Computed values

Calculations on Pd3InCu2 in P-3m1 with r2SCAN yield an enthalpy of formation of -0.10 eV/atom.
Calculations on ZnAu2Al in P4/mmm with MACE-MPA-0 (machine-learned potential) yield a mean atomic volume of 16.3 Å^3/atom.
Calculations on WV3N4 in Pmm2 (on the lattice of WMo3N4) with r2SCAN yield a mean NN distance of 2.170 angstrom and a ⟨dNN⟩ (V site, 6-fold coordination) of 2.185 angstrom.
With r2SCAN, we obtain for AuSnAs in R3m a mean atomic volume of 29.4 Å^3/atom.
Calculations on Cd3SnSe4 in I-42m with PBEsol yield an electron effective mass of 0.30 m₀.
Calculations on In3Al2N2P3 in R3m (+2.4% uniaxial strain along [1-100], other dimensions held) with r2SCAN+D4 yield an elastic strain energy of 5.307 meV per atom and a uniaxial stress (tension positive) of 3.739 GPa.
With OFR2, we obtain for Nb2Cr in I4/mcm a mean density of states in a window of roughly ±0.2 eV centred on EF of 1.254 states/eV per atom.
With r2SCAN+SOC, we obtain for Ba2OsBiO6 in R-3 (at 6 GPa) (remark: not the ground state) a largest atomic spin magnetic moment of 2.032 μ_B and a max. abs. orbital moment on a single atom of 0.077 μ_B.
Calculations on Ca3MgCu2 in P4/mmm with HSE06 yield a compression modulus of 29 GPa.
Calculations on lithium hexafluorotitanate in P-31m (+3.38% shear strain between [0001] and [1-100]) with r2SCAN yield a static relative permittivity of 10.5.
With r2SCAN, we obtain for LiCaRuGa3 in R3m (-0.75% biaxial strain in the (0001) plane) a unit-cell parameter a of 5.403 angstrom, a c of 12.34 angstrom, a mass density of 5.704 g/cc, a mean NN distance of 2.702 angstrom, a min. Ca–1NN distance of 3.037 angstrom and a maximum distance from Ca to its first-shell neighbors of 3.241 angstrom.
With PBEsol, we obtain for Li2MgIn in Fm-3m a mean density of states in a window of roughly ±0.2 eV centred on EF of 0.303 states/eV per atom, an average band velocity magnitude at EF of 9.999 10⁵ m/s, a Drude plasma energy ħω_p averaged over directions of 6.625 eV and a ⟨ρλ⟩ (orientational average) of 11.32 10⁻¹⁶ Ω m².
With HSE06, we obtain for Nb6CN2 in P-31m (remark: without LO-TO splitting) a highest phonon wavenumber at q = 0 (without LO–TO splitting) of 665 1/cm.
Calculations on LaIrPt in Imma with HSE06 yield a mean atomic volume of 19.2 Å^3/atom.
Calculations on RbNa2AgS2 in Pnnm with r2SCAN (remark: doubtful) yield a mh* (harmonic average over directions) of 2.012 m₀.
With PBEsol, we obtain for GaAl2N3 in I-4m2 (-1% biaxial strain in the (001) plane) a unit-cell parameter a of 3.096 angstrom, a c of 13.36 angstrom, a mass density of 4.297 g/cc, a mean NN distance of 1.897 angstrom, a min. Ga–1NN distance of 1.939 angstrom and a maximum distance from Ga to its first-shell neighbors of 1.939 angstrom.